First-principles data

| Compound | Case | Method | Remark | Result |
|---|---|---|---|---|
| O interstitial near the amorphous HfO2/amorphous InGa3Zn2O8 interface | located 0.3 Å inside the amorphous InGa3Zn2O8 layer from interface 1, coordinated by 1 O + 2 Zn at charge +1 and by 2 Hf + 2 Zn at charge -2 | TASK | one site in one model; a metastable level in HSE06; the glass itself may hold the carrier; includes a wider rearrangement of the stack; the same calculation in HSE06 missed its lab check | transition level above valence band of amorphous InGa3Zn2O8 (-1/-2) 0.67 eV |
| O interstitial near the amorphous Al2O3/amorphous InGa3Zn2O8 interface | 0.2 Å deep in amorphous Al2O3 measured from interface 1, +1 state with 1 Ga and 1 O neighbours, -2 state with 2 Ga and 1 Zn neighbours | DFT (r2SCAN) | one site in one model; a metastable level in HSE06; its depth differs with its charge; the same calculation in HSE06 missed its lab check | transition level above valence band of amorphous InGa3Zn2O8 (0/-1) 1.39 eV; transition level above valence band of amorphous InGa3Zn2O8 (-1/-2) 1.03 eV |